DFT results

bare Rh(111) surface, reaction Hf(NMe2)4 → Hf(NMe2)3* + NMe2* (Hf(NMe2)4 = tetrakis(dimethylamido)hafnium) at a full inhibitor layer of aniline (bound by aniline → C6H6N* + ½ H2; 3.0 per nm²), A = 0.99 nm² per cell; r²SCAN+rVV10 (remark: an unconfirmed saddle; r2SCAN+rVV10's magnetism here may be an artefact; the inhibitors move aside, over an unknown barrier); transition-state Bader charge of the reacting Hf atom 2.42 e; transition-state Bader charge of the reacting N atom -1.01 e